We ran PET-OMat-S (machine-learned potential) on orthorhombic Ge2 Nb1 Si2 Ti3 (space group Pmmm, No. 47) and found that its bulk elastic modulus is 126 GPa. We ran DFT (PBEsol) on a C-for-N substitution (site 3 of 3) in monoclinic N5 Nb2 Ti3 (space group C2/m, No. 12) (1 out of 15) and found that its unit cell dimension a is 10.10 Å, its lattice parameter b is 3.019 Å, its c is 7.410 Å, its average distance from the dopant site to its 6 nearest neighbors is 2.122 Å and its volumetric strain based on volume per atom is 0.379 %. We ran LAK on a neutral missing C atom (site 8 of 8) in trigonal C2 Si1 Ti1 (space group P3m1, No. 156) (48-site supercell, all Δμ = 0 relative to the elemental phases) (remark: doubtful: it includes the strain energy of another functional's geometry) and found that its ΔE_f is 1.8 eV. We ran DFT (PBE) on tetragonal ordered Al₀.₅Ga₀.₅Sb (space group P4̄m2, No. 115) and found that its mass density is 4.689 g/cm^3, its average nearest-neighbor distance is 2.694 Å, its mean Al–neighbor distance (4 nearest neighbors) is 2.695 Å and its mean Ga–neighbor distance (4 nearest neighbors) is 2.694 Å. When Ru2PAs (space group Pmc21) is calculated with DFT (PBE), the atomic volume is 15 Å³ per atom. We ran PET-OMat-S (machine-learned potential) on RuNiGeSi (space group P21) and found that its G_VRH is 73.75 GPa, its Hill Young's modulus E_H is 194.2 GPa, its polycrystalline Poisson's ratio ν (Hill average) is 0.317, its polycrystalline longitudinal sound velocity is 5.748 km s⁻¹, its S-wave velocity of the polycrystalline material is 2.977 km s⁻¹ and its Debye characteristic temperature from elastic data is 422.0 K. When a (010) slab of monoclinic Al1 As1 B1 N1 (space group Cm, No. 8) (3.9 Å thick layer) is calculated with DFT (r2SCAN) (remark: doubtful: it includes the strain energy of another functional's geometry), the surface energy γ is 1.6 J/m2. We ran DFT (LDA) on a (110) slab of L10 NiCu (7.1 Å thick layer) and found that its work function is 5.2 eV. We ran DFT (PBEsol) on rhombohedral Ge1 Sb2 Te4 (space group R3m, No. 160) and found that its computed E_g (direct) is 0.244 eV. We ran PBE+SOC on Cs2BrI (space group P4/mmm) and found that its average electron effective mass is 0.30 m_0. We ran SCAN on the (100) surface of NbAs (space group I41md) (3.4 Å film) and found that its work function is 4.9 eV. When an As-for-N substitution (site 1 of 6) in trigonal Al1 In5 N6 (space group P3m1, No. 156) (1 out of 18) is calculated with DFT (r2SCAN), the computed highest occupied to lowest unoccupied eigenvalue gap is 0.000 eV.